DFT results

Q: What does harmonic transition-state theory on r2SCAN+rVV10//rev-vdW-DF2 give for the reaction Ru(dmbd)(CO)3* + O* → Ru(CH3C(CH)C(CH2)CH3)(CO)3* + OH* on Ru(10-15) (dmbd: 2,3-dimethylbutadiene) (remark: the same calculation in rev-vdW-DF2 missed its lab check on barriers; the barrier may be far too high, as the path may not begin at the reactant's lowest pose)?
A: The log10 of the forward rate constant in s⁻¹ at 200 °C, per site at unit coverages is -4.5, the log10 of the forward rate constant in s⁻¹ at 300 °C, per site at unit coverages is -1.4, the log10 of the forward rate constant in s⁻¹ at 400 °C, per site at unit coverages is 0.8 and the base-10 logarithm of the per-site reverse rate constant in s⁻¹ at 300 °C and unit coverages is -5.7.

Task: estimate the harmonic transition-state theory on optB88-vdW//rev-vdW-DF2 result for the reaction Ir(CH2CHCHCH2)(Cp)* + O* → Ir(CH2CHCHCH2)* + cyclo[CH(O)CHCHCHCH]* on Ir(211) (remark: the same calculation in rev-vdW-DF2 missed its lab check on barriers; the path may rise further; a lower minimum lies just before the saddle; only an estimate, as no saddle converged).
Answer: log10 of the forward rate constant in s⁻¹ at 200 °C, per site at unit coverages -10.4, log10 of the forward rate constant in s⁻¹ at 300 °C, per site at unit coverages -6.3 and log10 of the forward rate constant in s⁻¹ at 400 °C, per site at unit coverages -3.4

Task: estimate the harmonic transition-state theory on RPBE//rev-vdW-DF2 result for the surface reaction SiI2CH3_ads → SiICH3_ads + I_ads on C54-type TiSi2(131) terminated by both Si and Ti atoms (axis convention a < b < c).
Answer: log10 of the forward rate coefficient in s⁻¹ at 200 °C 12.3, log10 of the forward rate coefficient in s⁻¹ at 300 °C 12.3, log10 of the forward rate coefficient in s⁻¹ at 400 °C 12.4 and base-10 logarithm of the per-site reverse rate constant in s⁻¹ at 300 °C and unit coverages 9.2

Task: estimate the harmonic transition-state theory on optB88-vdW//rev-vdW-DF2 result for the reaction Mo(CH2CHCH2)Cp(CO)2* + H* → Mo(CH2CHCH2)(CO)2* + CpH* on Mo(321) precovered with 10.8 H per nm² (1.67 nm² cell) (remark: the same calculation in rev-vdW-DF2 missed its lab check on clean surfaces' barriers; an adsorbate's ring lies on the surface, and has nearly left its metal; the barrier may be too high, as the path starts above the reactants' lowest state; a lower path, on which other bonds change too, may exist; the barrier may be too low, as DFT didn't follow the whole path; DFT didn't follow the whole path; may be too fast, as any rise to the separated fragments isn't counted).
Answer: log10 of the forward rate constant in s⁻¹ at 200 °C, per site at unit coverages -4.0, log10 of the forward rate constant in s⁻¹ at 300 °C, per site at unit coverages -0.9 and log10 of the forward rate constant in s⁻¹ at 400 °C, per site at unit coverages 1.4

Task: estimate the harmonic transition-state theory on RPBE//rev-vdW-DF2 result for the reaction CCCHC(O)CO* → CCCHC(C)O* + O* on Rh(100).
Answer: log10 of the forward rate coefficient in s⁻¹ at 200 °C 0.7, log10 of the forward rate coefficient in s⁻¹ at 300 °C 2.8, log10 of the forward rate coefficient in s⁻¹ at 400 °C 4.3 and base-10 logarithm of the per-site reverse rate constant in s⁻¹ at 300 °C and unit coverages 3.9

Task: estimate the harmonic transition-state theory on RPBE//rev-vdW-DF2 result for the cleavage of CH3CCHCCH3* into CH3CCHCCH2* and H* on the Al/Cu-terminated (101) surface of θ-phase CuAl2 (remark: the surface itself rearranges).
Answer: log10 of the forward rate coefficient in s⁻¹ at 200 °C 2.5, log10 of the forward rate coefficient in s⁻¹ at 300 °C 4.3 and log10 of the forward rate coefficient in s⁻¹ at 400 °C 5.6

Q: What does harmonic transition-state theory on r2SCAN+rVV10//rev-vdW-DF2 give for the transfer of C2H5 from Al(C2H5)2(Cp)* to the surface, leaving Al(C2H5)(Cp)* and C2H5*, on Al/Ni-terminated NiAl(110) (remark: the same calculation in rev-vdW-DF2 missed its lab check on barriers; an adsorbate's ring lies on the surface, and has nearly left its metal)?
A: The log10 of the forward rate coefficient in s⁻¹ at 200 °C is 6.5, the log10 of the forward rate coefficient in s⁻¹ at 300 °C is 7.6 and the log10 of the forward rate coefficient in s⁻¹ at 400 °C is 8.5.

Task: estimate the harmonic transition-state theory on RPBE//rev-vdW-DF2 result for W(CH2)(CH3)5* → W(CH3)5* + CH2* on W(110).
Answer: log10 of the forward rate coefficient in s⁻¹ at 200 °C 12.3, log10 of the forward rate coefficient in s⁻¹ at 300 °C 12.4 and log10 of the forward rate coefficient in s⁻¹ at 400 °C 12.5

Q: What does harmonic transition-state theory on rev-vdW-DF2 give for the reaction CH2N* → HCN* + H* on Si/Ti-terminated Ti5Si3(0001) (remark: this method missed its lab check on barriers; the program warned about an electronic state)?
A: The log10 of the forward rate coefficient in s⁻¹ at 200 °C is 9.5, the log10 of the forward rate coefficient in s⁻¹ at 300 °C is 10.0, the log10 of the forward rate coefficient in s⁻¹ at 400 °C is 10.4 and the base-10 logarithm of the per-site reverse rate constant in s⁻¹ at 300 °C and unit coverages is -4.9.

Q: What does harmonic transition-state theory on optB88-vdW//rev-vdW-DF2 give for the reaction Hf(CH3O)(MeCp)2N* → Hf(CH3O)(MeCp)2* + N* on Hf/N-terminated HfN(100) (remark: the same calculation in rev-vdW-DF2 missed its lab check on barriers)?
A: The log10 of the forward rate coefficient in s⁻¹ at 200 °C is -15.9, the log10 of the forward rate coefficient in s⁻¹ at 300 °C is -10.9, the log10 of the forward rate coefficient in s⁻¹ at 400 °C is -7.3 and the base-10 logarithm of the per-site reverse rate constant in s⁻¹ at 300 °C and unit coverages is 9.0.

Task: estimate the harmonic transition-state theory on r2SCAN+rVV10//rev-vdW-DF2 result for the reaction Si3H8* + F* → SiH3SiH2SiH2* + HF* on Si-terminated IrSi(011) (axes b < a < c) precovered with 5.1 F per nm² (1.57 nm² cell) (remark: the same calculation in rev-vdW-DF2 missed its lab check on clean surfaces' barriers; an adsorbed state may be short-lived; it may split as it lands; the surface itself rearranges; the layer rearranges into a higher form than its reference, and a lower one may exist; the barrier may be too high, as the path starts above the reactants' lowest state; only an estimate, as no saddle converged; further bonds break past the saddle).
Answer: log10 of the forward rate constant in s⁻¹ at 200 °C, per site at unit coverages 5.8, log10 of the forward rate constant in s⁻¹ at 300 °C, per site at unit coverages 6.8 and log10 of the forward rate constant in s⁻¹ at 400 °C, per site at unit coverages 7.5

Task: estimate the harmonic transition-state theory on r2SCAN+rVV10//rev-vdW-DF2 result for the reaction SiCl4* → SiCl3* + Cl* on Si-terminated NbSi2(10-12) precovered with 3.3 N(CH3)2 per nm² (1.53 nm² cell) (remark: the same calculation in rev-vdW-DF2 missed its lab check on clean surfaces' barriers; the search may have missed a lower arrangement of the layer; may be too fast, as any rise to the separated fragments isn't counted).
Answer: log10 of the forward rate coefficient in s⁻¹ at 200 °C 1.4, log10 of the forward rate coefficient in s⁻¹ at 300 °C 3.3, log10 of the forward rate coefficient in s⁻¹ at 400 °C 4.6 and base-10 logarithm of the reaction probability per incident gas molecule at 300 °C, if not blocked by the layer -8.6

Q: What does harmonic transition-state theory on r2SCAN+rVV10//rev-vdW-DF2 give for I transfer from adsorbed SiI3 to the Ni/Si-terminated NiSi(010) surface (unit cell with b < a < c) to give SiI2* and I* (remark: the same calculation in rev-vdW-DF2 missed its lab check on barriers; an adsorbate has partly split)?
A: The log10 of the forward rate coefficient in s⁻¹ at 200 °C is 10.9, the log10 of the forward rate coefficient in s⁻¹ at 300 °C is 11.1 and the log10 of the forward rate coefficient in s⁻¹ at 400 °C is 11.3.

Q: What does harmonic transition-state theory on r2SCAN+rVV10//rev-vdW-DF2 give for the elementary step WCl6* → WCl5* + Cl* on tetragonal WSi2(112) (Si termination) with CH3 pre-adsorbed at 4.8 per nm² (1.24 nm² cell) (remark: the same calculation in rev-vdW-DF2 missed its lab check on clean surfaces' barriers; includes a transfer of charge that depends on the cell, and is probably overstated; the barrier may be too high, as the path starts above the reactants' lowest state; the layer rearranges into a higher form than its reference, and a lower one may exist)?
A: The log10 of the forward rate coefficient in s⁻¹ at 200 °C is 5.9, the log10 of the forward rate coefficient in s⁻¹ at 300 °C is 7.1 and the log10 of the forward rate coefficient in s⁻¹ at 400 °C is 7.9.

Task: estimate the harmonic transition-state theory on rev-vdW-DF2 result for the reaction RuH2(PF3)4* → RuH2(PF3)3* + PF3* on Al-terminated RuAl(100) precovered with 1.9 CH3CH(CH2)CH3 per nm² (1.61 nm² cell) (remark: this method missed its lab check on clean surfaces' barriers; an adsorbed state may be short-lived; may be too fast, as any rise to the separated fragments isn't counted; further bonds break past the saddle).
Answer: log10 of the forward rate coefficient in s⁻¹ at 200 °C 7.9, log10 of the forward rate coefficient in s⁻¹ at 300 °C 8.9 and log10 of the forward rate coefficient in s⁻¹ at 400 °C 9.6

Task: estimate the harmonic transition-state theory on RPBE//rev-vdW-DF2 result for the Mo3Si(110) surface reaction SiH4* → SiH3* + H* (Si-terminated slab, 17.7 at./nm² of preadsorbed Si) (1.35 nm² cell) (remark: the saddle has no imaginary mode on a rigid slab; the search may have missed a lower arrangement of the layer; the reactant is unbound in this method, so this means little).
Answer: log10 of the forward rate coefficient in s⁻¹ at 200 °C 2.1, log10 of the forward rate coefficient in s⁻¹ at 300 °C 3.6 and log10 of the forward rate coefficient in s⁻¹ at 400 °C 4.6